Simulation summary

With transition-state theory on HSE06-D3(BJ)//r²SCAN+rVV10, we obtain for the reaction O-H* + Hf(NMe2)4 → O-Hf(NMe2)3* + HNMe2 (Hf(NMe2)4 = tetrakis(dimethylamido)hafnium) at a full inhibitor layer of isopropanol (bound by iPrOH + OH* → C3H7O* + H2O; 5.0 per nm²) on a-HfO2 (6.7 OH/nm²) (1.19 nm² supercell, gas pressure 10 Pa) (remark: not checked against measurements; from a constrained structure, not a true saddle; one patch of a glass that a learned potential made; the final products' energy is unknown; with estimated vibrations) a log10 of the net rate per site in s⁻¹ at 150 °C, for this reaction in the absence of competing ones of -49.0, a log10 of the net rate per site in s⁻¹ at 250 °C, for this reaction in the absence of competing ones of -40.7 and a log10 of the net rate per site in s⁻¹ at 350 °C, for this reaction in the absence of competing ones of -35.0.